Simulation summary

Compound & Space group & System & Method & Remark & Result \\
\hline
SiC (silicon carbide) & #186 & Si-site In at an a-type TED, 4H polytype, b = 1/3⟨11-20⟩, line direction [0001], slip plane (11̄00), lowest-energy core found, defect spacing 10.1 Å along the line & HSE06 on r2SCAN geometries & the same calculation in r2SCAN missed its lab check in Si; may not be converged with the cell's size; a better reconstructed core would probably bind less & Eb to the dislocation (Eb > 0 attractive), EF − E_VBM = 0.97 eV 3.47 eV; Eb to the dislocation (Eb > 0 attractive), EF − E_VBM = 1.89 eV 3.10 eV \\
Si (silicon) & #227 & palladium interstitial at the Lomer edge dislocation, Burgers vector 1/2⟨110⟩, line along ⟨110⟩, glide plane (001), core structure: 5/7 ring, one defect per 15.4 Å of line & r²SCAN & this method missed its lab check; the crystal between the cell's cores is strongly sheared & dislocation binding energy of the defect with charge 0, positive if attractive 0.95 eV \\
InP (indium phosphide) & #216 & Cu_In at the P core of the perfect 60° dislocation, Burgers vector 1/2⟨110⟩, line along ⟨110⟩, glide plane (111), core structure: glide set, with a 5/7 ring and a single period, one defect per 16.7 Å of line & dielectric-dependent r2SCAN hybrid on r2SCAN geometries & the same calculation in r2SCAN missed its lab check in Si; the core shifts or is rebuilt, so it depends on the defects' spacing; includes the potential of a charged line, which depends on the cell & binding energy to the dislocation, positive if they attract, Fermi level 63% of the way up the gap, charge +2 at the core and -2 in the bulk 1.13 eV \\